Simulation summary

Task: estimate the PBEsol ΔSCF on r²SCAN+rVV10 geometries result for a surface Ti atom (bonded to 4 O and 2 F, and to O of the adsorbate; 1.5 Å below the adsorbate-free surface's top heavy atom) beside intact adsorbed MeOH on fluorinated rutile TiO2(110), with 5.2 terminal F and 5.2 bridging F per nm² (coverage 0.87 per nm²) (remark: its lab check passed, but had no case like this; one of several forms of this termination; the surface is metastable, as it has a lower form; its calibration, in a metal, may not carry over; less sure, as electrons probably drifted into a level that the hole pulls down; functionals disagree widely; less sure for a transition metal in a compound).
Answer: Ti 2p3/2 binding energy (referenced to the vacuum level of the adsorbate-free surface, calibrated to one measured line) 465.23 eV